compound, space group, system, theory, result
Eu2Ir3Pt, No. 166, -, DFT-PBEsol, density of states N(E) averaged over approximately EF ± 0.4 eV 2.498 states/eV per atom; spin polarisation near the Fermi level 77.77 %; largest atomic spin magnetic moment 6.420 Bohr magnetons
D023 ZrAl3, No. 139, -, DFT-r2SCAN, density of states N(E) averaged over approximately EF ± 0.4 eV 0.252 states/eV per atom
VMoNi4, Pmmm, 1 + 1 superlattice, DFT-HSE06, density of states N(E) averaged over approximately EF ± 0.4 eV 0.520 states/eV per atom; GH 96.27 GPa; polycrystalline Young's modulus (Hill) 255.6 GPa; Poisson's ratio (Hill) 0.328; vL (polycrystal) 6.384 km/s; polycrystalline shear wave velocity 3.232 km/s
Ag2Ga, No. 63, -, DFT-PBEsol, density of states N(E) averaged over approximately EF ± 0.4 eV 0.281 states/eV per atom
CoSnPb, No. 127, superlattice with 1/1 periodicity, MS-PBEl, density of states N(E) averaged over approximately EF ± 0.4 eV 0.688 states/eV per atom
Ti2GaN MAX phase, -, -, SOGGA, density of states N(E) averaged over approximately EF ± 0.4 eV 0.418 states/eV per atom
Au3InBiSb, Cmme, 2 + 2 superlattice, PBEsol+D3(BJ), density of states N(E) averaged over approximately EF ± 0.4 eV 0.457 states/eV per atom
TaNbPt, No. 69, -, DFT-PBEsol, density of states N(E) averaged over approximately EF ± 0.4 eV 0.831 states/eV per atom